Crystal, Space group, Functional, B_0 [GPa]
Ca₂IP, R3̄m, r2SCAN+rVV10, 38